Computed values

Task: estimate the DFT-r2SCAN result for a Ga atom (bonded to 4 O; 3.46 Å from the defect) at an O vacancy (charge +2; the missing O was bonded to 2 In, 1 Ga and 1 Zn; nearest metals In at 2.3 Å, In at 2.6 Å, Zn at 2.7 Å, Ga at 2.7 Å and In at 3.4 Å) in amorphous 2:3:1 indium-gallium-zinc oxide (remark: not checked against measurements; a learned potential made the glass; without the cell's charged background, about 0.2 eV higher per unit of positive charge; with the core hole its sign may differ).
Answer: initial-state Ga 1s binding-energy shift (relative to its element's mean in the defect-free film) 0.01 eV and initial-state Ga 1s binding-energy shift (relative to the same atom without the defect) 0.28 eV

Task: estimate the DFT-r2SCAN result for a Ga atom (bonded to 4 O; 2.89 Å from the defect) at interstitial H (charge -1; as H on metal; nearest metals Ga at 1.6 Å, Ga at 2.0 Å, Ga at 2.7 Å, Ga at 2.9 Å and Ga at 2.9 Å) in non-crystalline Ga2O3 (remark: not checked against measurements; a learned potential made the glass; usually not the lowest form at this charge; without the cell's charged background, about 0.2 eV higher per unit of positive charge; with the core hole its sign may differ).
Answer: initial-state Ga 1s binding-energy shift (relative to its element's mean in the defect-free film) 0.02 eV and initial-state Ga 1s binding-energy shift (relative to the same atom without the defect) -0.06 eV

Task: estimate the DFT-r2SCAN result for a Ga atom (bonded to 5 O; 2.52 Å from the defect) at interstitial H (charge -1; as a hydroxyl; nearest metals Ga at 2.5 Å, In at 2.7 Å, In at 2.8 Å, In at 3.0 Å and In at 3.1 Å) in a-InGaO (In:Ga = 2:1) (remark: not checked against measurements; a learned potential made the glass; it may ionize in a larger cell; metals trap two of the electrons, and in HSE06 such forms are almost never as stable as charge +1; includes a lasting rearrangement of the glass; without the cell's charged background, about 0.2 eV higher per unit of positive charge; with the core hole its sign may differ).
Answer: initial-state Ga 1s binding-energy shift (relative to its element's mean in the defect-free film) -0.24 eV and initial-state Ga 1s binding-energy shift (relative to the same atom without the defect) -0.40 eV

Q: What does DFT-r2SCAN give for a Ga atom (with a share of the trapped electrons; neighbours O at 1.94, 2.00, 2.01 and 2.20 Å; nearest metal Ga at 2.54 Å; 3.38 Å from the defect) at interstitial H (charge -1; as a hydroxyl; nearest metals Ga at 2.4 Å, Ga at 2.5 Å, Ga at 2.5 Å, Ga at 2.7 Å and Ga at 2.8 Å) in a-InGaO (In:Ga = 1:5) (remark: not checked against measurements; a learned potential made the glass; metals trap two of the electrons, and in HSE06 such forms are almost never as stable as charge +1; without the cell's charged background, about 0.2 eV higher per unit of positive charge; with the core hole its sign may differ)?
A: The initial-state Ga 1s binding-energy shift (relative to its element's mean in the defect-free film) is 0.24 eV and the initial-state Ga 1s binding-energy shift (relative to the same atom without the defect) is -0.08 eV.